At the HSE06@PBE level, a (0001)-oriented film of Si3N4 (trisilicon tetranitride) (≈7 Å thick, N → P substitution at the outermost N sites) shows an ionization energy of 6.70 eV.
According to DFT-r2SCAN, ordered Mg0.5Cd0.5Te (11-20) (space group R3m, no. 160) (6.9 Å slab) has an ionization energy of 5.73 eV.
At the DFT-PBE level, chalcopyrite CuBS2 (110) (7.1 Å slab) shows an ionization energy of 5.35 eV.
According to PBE+D3(BJ), a 2D slab of BiSbTe3 (space group R3m, no. 160) (3 monolayers) (remark: doubtful) has an ionization energy of 4.79 eV.
According to DFT-PBE, monoclinic silver(I) carbonate (001) (9.8 Å slab) has an ionization energy of 6.18 eV.
At the PBEsol+D3(BJ) level, a sheet of tetragonal BiOCl (space group P4/nmm) (2 layers) shows an ionization energy of 7.47 eV.
According to DFT-PBEsol, AgGaNBr (11-20) (space group R3m, no. 160) (5.0 Å slab) has an ionization energy of 5.52 eV.
At the DFT-r2SCAN level, MgZnSSe (11-20) (space group R3m, no. 160) (8.0 Å slab) shows an ionization energy of 6.29 eV.
At the DFT-PBEsol level, CsRbPt3S4 (110) (space group Fmm2, no. 42) (5.5 Å slab) shows an ionization energy of 3.47 eV.
At the DFT (LDA) level, the (11-20) surface of Cu2InAlSe4 (space group P-3m1) (5.9 Å film) shows an ionization energy of 5.67 eV.
At the DFT (LDA) level, a sheet of CdI2-type GeI2 (space group P-3m1) (3 layers) shows an ionization energy of 6.18 eV.
At the DFT-PBE level, a (101) slab of Bi2O2Te (bismuth oxytelluride) (space group I4/mmm, no. 139) (11.5 Å slab) shows an ionization energy of 3.96 eV.